An O atom (bonded to 1 In and 2 Ga; 2.72 Å from the defect) at interstitial H (charge +1; as a hydroxyl; nearest metals Ga at 2.4 Å, Ga at 2.4 Å, Ga at 2.4 Å, In at 2.8 Å and In at 2.9 Å) in amorphous In-Ga oxide (In:Ga = 2:1) was studied in HSE06 on r2SCAN geometries (remark: such values missed their lab check; a learned potential made the glass), where its ¹⁷O NMR quadrupolar coupling parameter C_Q equals 5.69 MHz. Within r2SCAN, an O atom (bonded to 2 In and 2 Ga; 3.33 Å from the defect) at an O vacancy (charge +2; the missing O was bonded to 1 In, 2 Ga and 1 Zn; nearest metals In at 2.3 Å, Zn at 2.4 Å, Ga at 2.6 Å, Ga at 2.7 Å and Ga at 3.1 Å) in amorphous indium gallium zinc oxide with an atomic ratio of In:Ga:Zn = 3:2:1 (remark: such values missed their lab check; a learned potential made the glass; the sign means little, as η is near 1) is found to have a ¹⁷O NMR quadrupolar coupling parameter C_Q of 3.69 MHz and an electric field gradient asymmetry parameter of 0.92. Within HSE06 on r2SCAN geometries, an O atom (bonded to 1 In and 3 Zn; to 1 In and 2 Zn without the defect; 3.90 Å from the defect) at interstitial H (charge +1; as a hydroxyl; nearest metals Zn at 2.3 Å, Zn at 2.4 Å, Ga at 2.8 Å, Zn at 3.1 Å and Ga at 3.2 Å) in amorphous indium gallium zinc oxide with an atomic ratio of In:Ga:Zn = 1:1:2 (remark: such values missed their lab check; a learned potential made the glass) is found to have a ¹⁷O NMR quadrupolar coupling parameter C_Q of 3.34 MHz. An O atom (bonded to 1 In and 2 Ga at 1.83 to 2.16 Å) in amorphous In-Ga oxide (In:Ga = 1:2) (defect-free, quenched sample 7) was studied in HSE06 on r2SCAN geometries (remark: such values missed their lab check; a learned potential made the glass), where its ¹⁷O NMR quadrupolar coupling parameter C_Q equals 4.32 MHz. An O atom (bonded to 1 In and 2 Ga; 2.32 Å from the defect) at interstitial H (charge +1; as a hydroxyl; nearest metals Ga at 2.3 Å, Ga at 2.6 Å, In at 2.7 Å, Zn at 3.0 Å and Ga at 3.2 Å) in amorphous In-Ga-Zn oxide (In:Ga:Zn = 1:4:1) was studied in LAK on r2SCAN geometries (remark: such values missed their lab check; a learned potential made the glass; the sign means little, as η is near 1), where its ¹⁷O NMR quadrupolar coupling parameter C_Q equals -4.53 MHz. An O atom (bonded to 2 In, 1 Ga and 1 Zn; 3.39 Å from the defect) at interstitial H (charge -1; as H on metal; nearest metals Zn at 1.6 Å, Ga at 1.7 Å, Ga at 3.2 Å, Ga at 3.5 Å and Zn at 3.6 Å) in amorphous In-Ga-Zn oxide (In:Ga:Zn = 2:3:1) was studied in HSE06 on r2SCAN geometries (remark: such values missed their lab check; a learned potential made the glass; usually not the lowest form at this charge), where its ¹⁷O NMR quadrupolar coupling parameter C_Q equals 2.91 MHz. Within r2SCAN, an O atom (bonded to 2 Ga and 1 Zn; 3.36 Å from the defect) at an O vacancy (charge 0; the missing O was bonded to 4 Zn; nearest metals Zn at 1.8 Å, Zn at 1.8 Å, Zn at 1.9 Å, Zn at 3.0 Å and Ga at 3.3 Å) in amorphous gallium-zinc oxide (1:1 Ga:Zn) (remark: such values missed their lab check; a learned potential made the glass) is found to have a ¹⁷O NMR quadrupolar coupling parameter C_Q of 4.59 MHz and an electric field gradient asymmetry parameter of 0.13. Within r2SCAN, an O atom (bonded to 1 Ga and 3 Zn at 1.88 to 2.34 Å) in amorphous gallium-zinc oxide (1:5 Ga:Zn) (quenched, defect-free, sample ID 4) (remark: such values missed their lab check; a learned potential made the glass; the sign means little, as η is near 1) is found to have a ¹⁷O NMR quadrupolar coupling parameter C_Q of 3.28 MHz and an electric field gradient asymmetry parameter of 0.94. Within r2SCAN, an O atom (neighbours Ga at 1.90 Å (which has 4 O), In at 2.09 Å (5 O), In at 2.22 Å (6 O), In at 2.43 Å (6 O); 2.0 Å from the defect) at an O vacancy (charge +2; the missing O was bonded to 2 In and 1 Ga; nearest metals Ga at 1.7 Å, In at 2.1 Å, In at 2.3 Å, In at 3.2 Å and Ga at 3.3 Å) in amorphous In-Ga-Zn oxide (In:Ga:Zn = 3:1:1) (remark: such values missed their lab check; a learned potential made the glass) is found to have a ¹⁷O NMR quadrupolar coupling parameter C_Q of 2.82 MHz and an electric field gradient asymmetry parameter of 0.48. An O atom (bonded to 1 In, 1 Ga and 1 Zn; 2.84 Å from the defect) at an O vacancy holding one H (charge -1; as H on metal; the missing O was bonded to 1 In, 1 Ga and 1 Zn; nearest metals Zn at 1.7 Å, Ga at 1.9 Å, In at 2.6 Å, Ga at 3.0 Å and Ga at 3.4 Å) in amorphous indium gallium zinc oxide with an atomic ratio of In:Ga:Zn = 1:2:1 was studied in HSE06 on r2SCAN geometries (remark: such values missed their lab check; a learned potential made the glass; it may ionize in a larger cell; metals trap two of the electrons, and in HSE06 such forms are almost never as stable as charge +1), where its ¹⁷O NMR quadrupolar coupling parameter C_Q equals 5.99 MHz. An O atom (bonded to 3 In and 1 Zn; 3.23 Å from the defect) at interstitial H (charge -1; as a hydroxyl; nearest metals Zn at 2.3 Å, Zn at 2.6 Å, In at 2.7 Å, In at 2.7 Å and In at 3.0 Å) in amorphous indium-zinc oxide (5:1 In:Zn) was studied in HSE06 on r2SCAN geometries (remark: such values missed their lab check; a learned potential made the glass; it may ionize in a larger cell; metals trap two of the electrons, and in HSE06 such forms are almost never as stable as charge +1; includes a lasting rearrangement of the glass), where its ¹⁷O NMR quadrupolar coupling parameter C_Q equals 2.08 MHz. Within r2SCAN, an O atom (bonded to 1 In and 2 Ga; 2.32 Å from the defect) at an O vacancy holding one H (charge +1; as H on metal; the missing O was bonded to 3 Ga; nearest metals Ga at 1.7 Å, Ga at 2.1 Å, Ga at 2.2 Å, Ga at 3.4 Å and Ga at 3.6 Å) in amorphous indium-gallium oxide (1:5 In:Ga) (remark: such values missed their lab check; a learned potential made the glass; the structure isn't a minimum in HSE06) is found to have a ¹⁷O NMR quadrupolar coupling parameter C_Q of 5.82 MHz and an electric field gradient asymmetry parameter of 0.78. Within HSE06 on r2SCAN geometries, an O atom (bonded to 4 In; 2.70 Å from the defect) at an O vacancy holding one H (charge -1; as H on metal; the missing O was bonded to 3 In and 1 Zn; nearest metals In at 1.8 Å, In at 2.3 Å, Zn at 2.7 Å, In at 3.7 Å and In at 3.8 Å) in amorphous indium-zinc oxide (2:1 In:Zn) (remark: such values missed their lab check; a learned potential made the glass; it may ionize in a larger cell; metals trap two of the electrons, and in HSE06 such forms are almost never as stable as charge +1) is found to have a ¹⁷O NMR quadrupolar coupling parameter C_Q of 2.25 MHz. Within HSE06 on r2SCAN geometries, an O atom (bonded to 2 Ga and 1 Zn; 2.48 Å from the defect) at interstitial H (charge -1; as a hydroxyl; nearest metals Ga at 2.5 Å, Zn at 2.6 Å, Ga at 2.7 Å, Zn at 2.7 Å and Zn at 2.9 Å) in amorphous gallium-zinc oxide (2:1 Ga:Zn) (remark: such values missed their lab check; a learned potential made the glass; metals trap two of the electrons; includes a lasting rearrangement of the glass) is found to have a ¹⁷O NMR quadrupolar coupling parameter C_Q of 4.27 MHz. An O atom (bonded to 2 In and 1 Ga; 2.79 Å from the defect) at interstitial H (charge -1; as H on metal; nearest metals In at 1.7 Å, Ga at 2.7 Å, In at 2.8 Å, Ga at 2.8 Å and Ga at 3.4 Å) in amorphous indium-gallium oxide (1:1 In:Ga) was studied in LAK on r2SCAN geometries (remark: such values missed their lab check; a learned potential made the glass; usually not the lowest form at this charge), where its ¹⁷O NMR quadrupolar coupling parameter C_Q equals 4.56 MHz. An O atom (bonded to 4 In; 3.31 Å from the defect) at an O vacancy (charge +2; the missing O was bonded to 2 In and 1 Ga; nearest metals Ga at 2.2 Å, In at 2.3 Å, In at 2.4 Å, Zn at 3.0 Å and In at 3.0 Å) in amorphous indium gallium zinc oxide with an atomic ratio of In:Ga:Zn = 4:1:1 was studied in HSE06 on r2SCAN geometries (remark: such values missed their lab check; a learned potential made the glass; includes a lasting rearrangement of the glass), where its ¹⁷O NMR quadrupolar coupling parameter C_Q equals -2.32 MHz. Within HSE06 on r2SCAN geometries, an O atom (bonded to 3 Ga at 1.84 to 1.89 Å) in amorphous Ga-Zn oxide (Ga:Zn = 5:1) (defect-free, quenched sample 5) (remark: such values missed their lab check; a learned potential made the glass) is found to have a ¹⁷O NMR quadrupolar coupling parameter C_Q of 5.00 MHz. Within LAK on r2SCAN geometries, an O atom (bonded to 3 In and 1 Zn; 2.92 Å from the defect) at an O vacancy holding two H (charge 0; as two H on metals; the missing O was bonded to 2 In and 2 Zn; nearest metals Zn at 2.0 Å, In at 2.1 Å, Zn at 2.5 Å, In at 2.7 Å and In at 3.4 Å) in amorphous In-Zn oxide (In:Zn = 1:1) (remark: such values missed their lab check; a learned potential made the glass; the structure isn't a minimum in HSE06) is found to have a ¹⁷O NMR quadrupolar coupling parameter C_Q of -2.33 MHz. Within LAK on r2SCAN geometries, an O atom (bonded to 4 In; 3.69 Å from the defect) at an O vacancy (charge +2; the missing O was bonded to 2 In and 1 Ga; nearest metals In at 2.0 Å, Ga at 2.1 Å, Ga at 2.5 Å, In at 2.7 Å and Ga at 3.3 Å) in amorphous InGaZnO4 generated with a cooling rate of 3 K/ps (remark: such values missed their lab check; a learned potential made the glass) is found to have a ¹⁷O NMR quadrupolar coupling parameter C_Q of -1.13 MHz. An O atom (bonded to 2 In and 2 Zn; 3.10 Å from the defect) at an O vacancy holding one H (charge +1; as H on metal; the missing O was bonded to 1 Ga and 3 Zn; nearest metals Zn at 1.8 Å, Zn at 2.0 Å, Zn at 2.3 Å, Ga at 2.9 Å and Zn at 3.4 Å) in amorphous indium gallium zinc oxide with an atomic ratio of In:Ga:Zn = 2:1:3 was studied in r2SCAN (remark: such values missed their lab check; a learned potential made the glass), where its ¹⁷O NMR quadrupolar coupling parameter C_Q equals 3.11 MHz and its electric field gradient asymmetry parameter equals 0.69. Within HSE06 on r2SCAN geometries, an O atom (bonded to 3 In; 3.62 Å from the defect) at an O vacancy (charge +2; the missing O was bonded to 2 In and 2 Zn; nearest metals In at 2.1 Å, Zn at 2.2 Å, In at 2.6 Å, Zn at 2.8 Å and In at 3.4 Å) in amorphous indium gallium zinc oxide with an atomic ratio of In:Ga:Zn = 5:1:3 (remark: such values missed their lab check; a learned potential made the glass) is found to have a ¹⁷O NMR quadrupolar coupling parameter C_Q of 6.09 MHz. An O atom (bonded to 2 Ga and 2 Zn; 2.83 Å from the defect) at an O vacancy (charge +2; the missing O was bonded to 1 Ga and 2 Zn; nearest metals Zn at 2.3 Å, Zn at 2.4 Å, Zn at 2.9 Å, Ga at 3.0 Å and Ga at 3.1 Å) in amorphous indium gallium zinc oxide with an atomic ratio of In:Ga:Zn = 1:3:6 was studied in HSE06 on r2SCAN geometries (remark: such values missed their lab check; a learned potential made the glass; includes a lasting rearrangement of the glass; the sign means little, as η is near 1), where its ¹⁷O NMR quadrupolar coupling parameter C_Q equals 4.59 MHz. Within HSE06 on r2SCAN geometries, an O atom (bonded to 2 In and 1 Ga; 3.93 Å from the defect) at interstitial H (charge +1; as a hydroxyl; nearest metals Zn at 2.4 Å, Zn at 2.5 Å, Zn at 2.7 Å, Zn at 2.8 Å and Ga at 3.1 Å) in amorphous indium gallium zinc oxide with an atomic ratio of In:Ga:Zn = 3:1:2 (remark: such values missed their lab check; a learned potential made the glass) is found to have a ¹⁷O NMR quadrupolar coupling parameter C_Q of 5.27 MHz. An O atom (bonded to 1 In and 3 Zn; 3.88 Å from the defect) at an O vacancy (charge 0; the missing O was bonded to 3 In and 1 Zn; nearest metals In at 1.8 Å, In at 2.0 Å, Zn at 2.5 Å, In at 2.7 Å and In at 3.5 Å) in amorphous indium-zinc oxide (1:3 In:Zn) was studied in HSE06 on r2SCAN geometries (remark: such values missed their lab check; a learned potential made the glass; it may ionize in a larger cell), where its ¹⁷O NMR quadrupolar coupling parameter C_Q equals 2.36 MHz.